First-principles data

According to RPBE//rev-vdW-DF2, the SiH<sub>2</sub>I<sub>2</sub>* → SiHI<sub>2</sub>* + H* step on a CoSi(100) slab with Co/Si termination and 1.3 iPr-amd per nm² already adsorbed (1.56 nm² cell, iPr-amd: N,N'-diisopropylacetamidinate) (remark: the clean surface's cell may differ in width; the clean surface's value is doubtful) has a transition-state destabilisation relative to the clean surface, both energies referenced to the gas (positive = less stable) of 0.64 eV. According to optB88-vdW//rev-vdW-DF2, the reaction Al(CH3)3* → Al(CH3)2* + CH3* on Rh(111) precovered with 1.3 acac per nm² (1.57 nm² cell, acac: acetylacetonate) (remark: the same calculation in rev-vdW-DF2 missed its lab check on clean surfaces' barriers; the clean surface's cell may differ in width; the top lies below the separated reactants or products) has a transition-state destabilisation relative to the clean surface, both energies referenced to the gas (positive = less stable) of -0.02 eV. At the rev-vdW-DF2 level, the reaction Ir(CH2CHCH2)(CO)3* + O* → Ir(CH2CHCH2)(CO)2* + CO2* on Ir(211) precovered with 7.7 O per nm² (1.82 nm² cell) (remark: this method missed its lab check on clean surfaces' barriers; the barrier may be too high, as the path starts above the reactants' lowest state; a lower path, on which other bonds change too, may exist; the clean surface's cell may differ in width) shows a transition-state destabilisation relative to the clean surface, both energies referenced to the gas (positive = less stable) of 3.36 eV. At the rev-vdW-DF2 level, the reaction CH3CH2I* → CH3CHI* + H* on Ru(0001) precovered with 2.0 CH2CHCHCH2 per nm² (1.02 nm² cell) (remark: this method missed its lab check on clean surfaces' barriers; only an estimate, as no saddle converged; the clean surface's value is doubtful; further bonds break past the saddle; the top lies below the separated reactants or products) shows a transition-state destabilisation relative to the clean surface, both energies referenced to the gas (positive = less stable) of 0.66 eV.